crystal & symmetry & case & functional & remark & result \\
\hline
Si$_2$GeSn & Pmm2 & arsenic on the tin site (next to 2 Ge and 2 Sn), 1 in 8 & r²SCAN+SOC & doubtful: it includes the strain energy of another functional's geometry & substitution energy 0.01 eV \\
Mg$_2$SeTe & P4/mmm & - & HSE & - & calculated band gap 1.44 eV \\